Calculated properties

GGA-PBEsol run on orthorhombic Nb5Ru6Pd (#71) finished: volume = 15.3 Å³/atom